When NiThO (P4/mmm) is calculated with r²SCAN, the V/N is 17.3 Å^3/atom.